Simulation summary

crystal	system	theory	remark	Bader charge of F (ground state) [e]	Bader charge of F (with the core hole, counting its charge) [e]	adsorbate's gain of Bader electrons with the core hole (which overstates the charge transfer)
hydroxylated (001) surface of anatase TiO2 with 4.7 terminal OH groups per nm²	F atom (bonded to Mo, and to Ti of the surface; F-Mo 2.06 Å, F-surface Ti 2.07 Å) of intact adsorbed MoF6, coverage 0.78 per nm²	r²SCAN on r²SCAN+rVV10 geometries	the real surface's full reconstruction is left out; at best metastable, as a reacted form is lower	-0.68	-0.01	0.21